First-principles data

Within r2SCAN, Li_Sc in scandium trialuminide (space group Pm-3m) is found to have a Li Bader charge of 0.86 e, an atomic magnetic moment of lithium of 0.0 μB, a relaxation volume of -2.5 Å³ and a minimum Li-Al distance of 2.85 Å. single Li atom on free-standing monolayer 1H-WSe2 with a V_WSe3 vacancy complex (one W and three neighbouring Se, cut from the upper face) (as-landed position, atom supplied from below) was studied in r2SCAN+rVV10, where its q_Bader(Li) equals 0.90 e, its Li magnetic moment (Hirshfeld) equals 0.01 μB, its net magnetic moment (spin) equals 1 μB, its shortest Li-Se distance equals 2.53 Å and its shortest Li-W distance equals 2.95 Å. Within r2SCAN, the Li_Zn–H_i center in IGZO (space group P2/m) (Ga and Zn ordered in rows, charge 0, atom: Li with 1 H at 1.82 Å and 5 O at 1.89 to 2.19 Å, part of the defect) is found to have a QTAIM atomic charge of Li in the ground state of 0.86 e. Within r2SCAN+rVV10, isolated Li atom on free-standing monolayer h-BN with a tetravacancy (one N and its 3 neighbours removed) whose 6 rim sites are occupied by O (adatom at its binding site) is found to have a q_Bader(Li) of 0.91 e, a Li magnetic moment (Hirshfeld) of 0.22 μB, a net magnetic moment (spin) of 1 μB and a shortest Li-O distance of 1.97 Å. one Li atom on free-standing monolayer 1H-MoSe2 with a vacancy of one Mo and three of its Se neighbours (cut from the upper face) (where it lands from above) was studied in r2SCAN+rVV10, where its q_Bader(Li) equals 0.88 e, its Li magnetic moment (Hirshfeld) equals 0.02 μB, its net magnetic moment (spin) equals 1 μB, its shortest Li-Se distance equals 2.44 Å and its shortest Li-Mo distance equals 2.80 Å.